DFT results

Formula  Symmetry  Case  Theory  Remark  Result  observed
nickel cadmium aluminum arsenide Ni$_{3}$Cd$_{3}$AlAs  Pmm2  pressure: 7.5 GPa  GGA-PBEsol  -  calculated band gap 0.00 eV  -
CHf$_{2}$N$_{2}$Zr  I4/mmm  -  revPBE  -  density of electronic states g(E) within roughly 0.2 eV on either side of the Fermi level 0.252 states/eV per atom  -
SnSi4Ge5  Imm2  -  GFN1-xTB (tight binding)  without LO-TO splitting  highest optical phonon frequency at Γ 348 cm-1  -
sodium yttrium copper sulfide NaY$_{2}$CuS$_{4}$  Cmcm  +1.5% axial strain in the [001] direction  MACE-MPA-0+D3(BJ) (machine-learned potential)  -  cell volume per atom 21.0 Å3/atom  -
ordered Hf$_{0.5}$Zr$_{0.5}$O$_{2}$  Pmmn  -0.75% (001) biaxial strain  r²SCAN  -  strain-induced change in total energy 2.588 meV per atom; average of the two in-plane principal stresses (tension taken as positive) -4.653 GPa  -
In$_{8}$S$_{3}$Se$_{3}$Te$_{2}$  P3m1  +1.6% axial strain in the [1-100] direction  PET-MAD-S 1.6+D3(BJ) (machine-learned potential)  -  strain-induced change in total energy 1.293 meV per atom; stress along the uniaxial loading direction (positive for tension) 0.877 GPa  -
F$_{2}$FeO$_{2}$Ru  C2/c  -  r²SCAN  -  largest on-site spin moment 4.170 μB  -
intermetallic Co$_{2}$InNi  Cmmm  -  GGA-PBE  -  cell volume per atom 13.5 Å3/atom  -
titanium zirconium molybdenum silicide Ti$_{2}$ZrMoSi$_{4}$  Pm  -  GGA-PBEsol  -  density of electronic states g(E) within roughly 0.2 eV on either side of the Fermi level 0.566 states/eV per atom  -
cadmium magnesium zinc oxide CdMg$_{2}$ZnO$_{4}$  Pm  +1.12% [010]/[001] shear strain  HSE06@PBE  -  calculated smallest direct gap 2.964 eV  -
Ru2P  Fm-3m  -  GGA-PBEsol  -  ρ 9.362 g/cm^3; average nearest-neighbor distance 2.377 angstrom; cell length a 5.489 angstrom; average distance from the Ru site to its 4 nearest neighbors 2.377 angstrom  Ru2P (Pnma): density = 9.855 g/cm³ (x-ray)
W (tungsten)  Im-3m  -  r²SCAN  -  bulk elastic modulus 331 GPa  bulk modulus = 310 GPa (bcc)